First-principles data

Y5RhAu9 in I4 was studied in r2SCAN, where its heat of formation equals -0.88 eV/atom.
ScGe in Cmcm was studied in linear response in r2SCAN, where its λ equals 0.27.
Sr3Ga2O6 in I4/mmm was studied in HSE06, where its calculated smallest direct gap equals 3.57 eV.
Within AMSET without the carriers' screening of phonons (r2SCAN's bands fitted to HSE06's, with spin-orbit coupling), SnGeSeS in Pmc21 is found to have an AMSET-calculated electron mobility μ_e at 900 K of 20 cm²/(V s), a maximum n-type power factor at 900 K (AMSET) of 21.2 μW/(cm K²), a S (AMSET, n_e = 10¹⁹ cm⁻³, T = 900 K) of -407 μV/K, a maximum n-type thermoelectric figure of merit at 900 K for an assumed κ_L of 0.85, an electron mobility μ_e at 900 K along the second-highest-mobility axis (AMSET) of 21 cm²/(V s) and a 1/τ_POP (electrons, pure crystal, 900 K) of 169.3 per ps.
Rb2BaGeTe4 in P21212 was studied in r2SCAN+rVV10, where its total magnetic moment per atom equals 0.00 Bohr magnetons per atom.
Rb3TlZn6O8 in P21 (temperature: 300) was studied in Boltzmann equation in r2SCAN, where its BTE-calculated mean phonon thermal conductivity κ_ph at room temperature using the r²SCAN functional equals 1.29 W m⁻¹ K⁻¹, its r2SCAN BTE phonon thermal conductivity κ_ph in the direction of poorest heat conduction at room temperature equals 1.09 W m⁻¹ K⁻¹, its highest-to-lowest directional ratio of lattice thermal conductivity κ_l at room temperature obtained by solving the BTE with r2SCAN force constants equals 1.48, its mean relative phonon linewidth at room temperature (r2SCAN) equals 3.3 % and its relative coherence contribution to the lattice thermal conductivity at room temperature (r2SCAN) equals 30 %.
Sr2Rh in I4/m was studied in r2SCAN, where its heat of formation equals -0.15 eV/atom.
Within r2SCAN+rVV10, Hg3ZnAu8O16 in P-4 is found to have a volume of 12.7 Å3/atom.
Within HSE06, Cs4In4O7 in C2 is found to have a calculated energy band gap of 2.73 eV.
Within r2SCAN, Mo3O6F2(10-1) in P2/m is found to have an E_surf of 0.47 J m⁻².
Within r2SCAN+rVV10, Ga2O2NCl5 in P-1 is found to have a volume of 24.7 Å3/atom.
Pd2Cu11Zn7(021) in Pmmm was studied in r2SCAN, where its E_surf equals 1.35 J m⁻².
LiTaCoIn in F-43m was studied in HSE06, where its calculated energy band gap equals 1.40 eV.
Pb3BiAuS5 in Cm was studied in rev-vdW-DF2, where its volume equals 26.2 Å3/atom.
wurtzite-derived Mg2SbN3 was studied in r2SCAN, where its heat of formation equals -0.53 eV/atom.
MgHgSi2As4 in I-4 (temperature: 300, grain: 50) was studied in HSE06, where its lattice thermal conductivity along the c axis at room temperature (BTE, HSE06) equals 4.09 W m⁻¹ K⁻¹ and its fraction of bulk lattice thermal conductivity retained at a grain size of 50 nm at room temperature (HSE06) equals 40 %.
Within r2SCAN+rVV10, LiBeP in P63mc is found to have a total magnetic moment per atom of 0.00 Bohr magnetons per atom.
Bi2InO6 in P42/mnm was studied in r2SCAN, where its K_0 equals 154 GPa.
Within r2SCAN, the (21-30) surface of MgZn3O4 in P63mc is found to have an E_surf of 1.24 J m⁻².
Within Boltzmann equation in r2SCAN, KYMg4Se6 in P-3m1 (temperature: 300) is found to have a BTE-calculated mean phonon thermal conductivity κ_ph at room temperature using the r²SCAN functional of 7.21 W m⁻¹ K⁻¹, a κ_lat along the lowest-conductivity axis (T = 300 K, r²SCAN) of 2.67 W m⁻¹ K⁻¹, a lattice thermal conductivity anisotropy κ_max/κ_min at room temperature (r2SCAN) of 3.6, a mean relative phonon linewidth at room temperature (r2SCAN) of 1.0 % and a wave-like tunneling fraction of the lattice thermal conductivity at room temperature from the Boltzmann transport equation with r2SCAN of 2.00 %.
CaBe2N2 in I4/mcm (temperature: 300) was studied in Boltzmann equation in r2SCAN, where its isotropic average of the lattice thermal conductivity at room temperature at the r2SCAN level equals 15.7 W m⁻¹ K⁻¹, its r2SCAN BTE phonon thermal conductivity κ_ph in the direction of poorest heat conduction at room temperature equals 8.09 W m⁻¹ K⁻¹, its highest-to-lowest directional ratio of lattice thermal conductivity κ_l at room temperature obtained by solving the BTE with r2SCAN force constants equals 2.41, its average phonon linewidth-to-frequency ratio at room temperature from the Boltzmann transport equation with r2SCAN equals 1.14 % and its wave-like tunneling fraction of the lattice thermal conductivity at room temperature from the Boltzmann transport equation with r2SCAN equals 2.94 %.
CdIn2SnP4 in I-42m was studied in r2SCAN, where its K_0 equals 67 GPa.
Within TASK, ZrNH in P21/m is found to have a calculated E_g^dir − E_g (TASK) of 0.15 eV.
K3PtAu3 in Cmcm was studied in r2SCAN, for the best-conducting or the mean polarisation (remark: above a zero of ε1 at 1.31 eV that is too damped to count), where its lowest plasmon energy for the most conductive or the average polarisation equals 6.16 eV.
GaSi4As(103) in P212121 was studied in r2SCAN (remark: may be polar), where its E_surf equals 1.23 J m⁻².
Within r2SCAN+rVV10, CdZnSb4(010) in F222 (remark: may be polar) is found to have an E_surf of 0.60 J m⁻².
GaTi3Ge3TaO16(100) in Cmmm was studied in r2SCAN, where its E_surf equals 1.44 J m⁻².
Cs3AgAl4O8 in P-1 was studied in PBEsol, where its K_0 equals 26 GPa.
Within r2SCAN, Zn15Al4O20 in I-4 is found to have an energy width ΔE of the transparent range above the lowest plasmon resonance of 3.18 eV, an energy width of the hyperbolic regime of 0.00 eV, a CIELAB chroma of 18, a CIE 1976 lightness (L*) of 16, an a* of -4 and a b* of -18.
CoGe2 in Fm-3m was studied in PBEsol, where its heat of formation equals -0.21 eV/atom.
Within G0W0@r2SCAN (with r2SCAN's spin-orbit coupling added), B2AsP in I-42d is found to have a calculated smallest direct gap from G0W0 with spin-orbit coupling of 2.20 eV and a calculated energy difference between the lowest direct and fundamental quasiparticle gaps (G₀W₀ including spin–orbit coupling) of 0.20 eV.
Ti3Ru3P2S in P-6 (spin-orbit: if heavy) was studied in linear response in r2SCAN, where its λ equals 0.67.